Computed values

When SiH4 adsorbed on bare monoclinic ZrO2(-111) (coverage 0.75 per nm², intact) is calculated with RPA+rSE@PBEsol//r2SCAN+rVV10 (remark: not checked against measurements; at best metastable, as a reacted form is lower in r2SCAN+rVV10), the adsorption energy (negative if bound) is -0.63 eV.
When acetic acid adsorbed on Si(100)-(2×1), with one NH2 and one H on each dimer, and every NH2 on the same side of the row (not dissociated, surface concentration 0.85E14 cm-2) is calculated with rev-vdW-DF2//r2SCAN+rVV10 (remark: not checked against measurements; at best metastable, as a reacted form is lower in r2SCAN+rVV10), the adsorption energy (negative if bound) is -0.70 eV.
We ran ωB97M-V//r2SCAN+rVV10 on AlEt3 adsorbed on bare Ge(100), with buckled dimers (p(2×2)) (not dissociated, surface concentration 0.78E14 cm-2) (remark: the same calculation in r2SCAN+rVV10 missed its lab check; counts from the monomer, though the vapour can be largely dimers; at best metastable, as a reacted form is lower in r2SCAN+rVV10) and found that its adsorption energy (negative if bound) is -1.35 eV.
We ran ωB97M-V//r2SCAN+rVV10 on a freestanding MoS2 monolayer with adsorbed B2H6 (not dissociated, surface concentration 0.72E14 cm-2) (remark: not checked against measurements) and found that its adsorption energy (negative if bound) is -0.27 eV.
We ran r2SCAN+rVV10 on HfCp2Cl2 adsorbed on amorphous SiO2 with 4.1 Si-CH3 per nm² (not dissociated, surface concentration 0.69E14 cm-2) (remark: not checked against measurements; one small patch, and a learned potential made the glass) and found that its adsorption energy (negative if bound) is -0.69 eV.
We ran RPBE on methanol on clean W(110) (not dissociated, surface concentration 0.88E14 cm-2) (remark: the same calculation in r2SCAN+rVV10 missed its lab check) and found that its adsorption energy (negative if bound) is -0.36 eV.
When AlCl3 on the OH/H-terminated Si0.5Ge0.5(100) surface (OH on each dimer's Si, H on its Ge, on alternate sides of the row) (not dissociated, surface concentration 0.82E14 cm-2) is calculated with RPBE-D3//r2SCAN+rVV10 (remark: not checked against measurements; one random arrangement of the alloy; counts from the monomer, though the vapour can be largely dimers), the adsorption energy (negative if bound) is -1.62 eV.
We ran RPA@PBEsol//r2SCAN+rVV10 on Hf(NMe2)4 adsorbed on fluorinated monoclinic HfO2(001), with 7.6 bridging F per nm² (not dissociated, surface concentration 0.95E14 cm-2) (remark: not checked against measurements; one of several forms of this termination; the surface is metastable, as it has a lower form) and found that its adsorption energy (negative if bound) is -3.33 eV.
When cyclo[CH2CH2CH2CH2CH2CH2] adsorbed on Al-terminated γ-TiAl(110) is calculated with rev-vdW-DF2 (remark: this method missed its lab check), the adsorption energy (negative if bound) is -0.39 eV and the formation energy (against CH4(g) and H2(g)) is 3.42 eV.
When pyrrole adsorbed on amorphous Si3N4 with 4.3 NH2 and 4.3 NH per nm² (not dissociated, surface concentration 0.86E14 cm-2) is calculated with RPBE-D3//r2SCAN+rVV10 (remark: not checked against measurements; one small patch, and a learned potential made the glass; the surface is metastable, as it has a lower form), the adsorption energy (negative if bound) is -0.82 eV.
We ran rev-vdW-DF2 on SiI3N(CH3)2 on the Si-terminated (10-12) surface of TaSi2 (remark: this method missed its lab check) and found that its adsorption energy (negative if bound) is -0.95 eV and its formation energy (against CH4(g), NH3(g), SiH4(g), HI(g) and H2(g)) is -1.61 eV.
When HfBr4(ads) on TiN(111) with NH termination, one NH on every next nitrogen lattice site (not dissociated, surface concentration 1.08E14 cm-2) is calculated with vdW-DF2 (remark: not checked against measurements; an idealized termination), the adsorption energy (negative if bound) is -0.55 eV.
We ran r2SCAN+rVV10//rev-vdW-DF2 on RuOF on N-precovered Ru(0001) (5.9 N/nm²) (cell cross-section 1.02 nm^2) (remark: the same calculation in rev-vdW-DF2 missed its lab check on clean surfaces; may be bound too weakly, as this method favours another spin) and found that its adsorption energy (negative if bound) is -4.29 eV and its change in adsorption energy from the clean surface (positive if weaker) is 1.00 eV.
We ran r2SCAN+rVV10 on CH3F precursor or reactant on an unpassivated α-Al2O3(0001) surface (not dissociated, surface concentration 0.73E14 cm-2) (remark: not checked against measurements) and found that its adsorption energy (negative if bound) is -1.08 eV.
We ran rev-vdW-DF2 on HI on the Si-terminated (110) surface of Mo5Si3 (remark: this method missed its lab check; some starts fell apart, so it may be short-lived) and found that its adsorption energy (negative if bound) is -0.52 eV.
When CF4_ads on rhodium (211) is calculated with r2SCAN+rVV10//rev-vdW-DF2 (remark: the same calculation in rev-vdW-DF2 missed its lab check; the slab's lower magnetic state isn't used), the adsorption energy (negative if bound) is -0.28 eV and the formation energy (against HF(g), CH4(g) and H2(g)) is 2.25 eV.